[TASK] cubic BiRhZr in F4̄3m, no. 216: hole mass (harmonic mean over directions) = 0.290 m_e
[DFT-r2SCAN] ScAgSe2 in P3m1: hole mass (harmonic mean over directions) = 0.359 m_e
[r²SCAN+D3(BJ)] trigonal Br₆Li₂Th in P3̄1m, no. 162 (remark: doubtful): hole mass (harmonic mean over directions) = 1.341 m_e
[DFT-r2SCAN] monoclinic Ca₂F₈Si in C2/m, no. 12 (remark: doubtful): hole mass (harmonic mean over directions) = 3.505 m_e